First-principles data

Ga₂SiSe [I4̄2d] | PET-OMAD-S (machine-learned potential) | bulk modulus B: 59 GPa
cesium thallium chloride (CsTlCl₂) [R3m] | PET-OMat-S (machine-learned potential) | bulk modulus B: 15 GPa
scandium aluminum nitride (Sc₃AlN₄) [P4̄3m] | optB86b-vdW | bulk modulus B: 155 GPa
TaMo4CN4 [P3m1] | MACE-MPA-0 (machine-learned potential) | bulk modulus B: 400 GPa
Co-Pd-Ni compound Co₂PdNi [P6̄m2] | EAM (force field) | bulk modulus B: 163 GPa
Fe-Co-Pt compound Fe₄Co₇Pt₃ [P4mm] | EAM (force field) (remark: doubtful: it relaxed to a cell whose proportions differ from the given one's by over 8%) | bulk modulus B: 218 GPa
CsRbInBr5 [Pmmm] | PBEsol+D3 | bulk modulus B: 17 GPa
TaMo10 [C2/m] | DFT-PBEsol | bulk modulus B: 276 GPa